compound; space group; case; functional; remark; result
SrAl4O7; C2/c; Mo substituting for Sr, 1 in 4; HSE06; -; "a 13.02 angstrom; b-axis lattice constant 9.001 angstrom; c-axis length 5.528 angstrom; per-atom volume change ΔV/V0 -1.460 %"
magnesium zinc oxide MgZn6O7; Cm; neutral O vacancy defect (VO) (site 7 of 7), relative to the pure elements, supercell of 28 atoms; r²SCAN+D3(BJ)-ATM; -; defect formation energy 5.2 eV
CuAl2-type Ta2Ni; I4/mcm; (100) surface, 12.3 Å film; WC; -; DOS near EF (about ±0.2 eV) 1.081 states/eV per atom
YAP (yttrium orthoaluminate); -; substitutional H impurity at the O site (HO) (5-fold site), 8.33% H-doped; SOGGA; -; "net μ_spin per cell 0.999 μ_B; highest spin moment of any atom 0.220 μ_B"
lithium lanthanum arsenide Li3LaAs2; -; film, in (10-10) orientation,, thickness t ≈ 11 Å; HSE06; -; theoretical minimum direct band gap 0.899 eV
MgNiSi; P4/nmm; Au substituting for Ni, 1 in 8; MS-PBEl; -; DOS near EF (about ±0.4 eV) 0.483 states/eV per atom
Rb2OsF2Br4; C2/m; substitutional vanadium impurity at the Os site, 1 out of 4; r²SCAN+D3(BJ)-ATM; doubtful: it includes the strain energy of another functional's geometry; substitution energy -4.5 eV
intermetallic Ba6RhPd2Au; R3; neutral interstitial Pd (Pd_i), relative to the pure elements, supercell of 30 atoms; HSE06; doubtful: it includes the strain energy of another functional's geometry; defect formation energy -0.9 eV
Mg2B; C2/m; P substituting for B, 1 in 18; r²SCAN-L; -; DOS near EF (about ±0.4 eV) 0.294 states/eV per atom
BaAgCuSb2; P4/nmm; -; HSE06; -; theoretical band-gap energy 0.0 eV
Ta2GaC MAX phase; -; substitutional As impurity at the Ga site (AsGa), 1 out of 8; r²SCAN+rVV10; -; DOS near EF (about ±0.4 eV) 0.367 states/eV per atom
zinc manganese tin oxide ZnMn2SnO6; R3; neutral Mn-on-Sn antisite (MnSn), relative to the pure elements, supercell of 40 atoms; PBEsol; -; defect formation energy -0.3 eV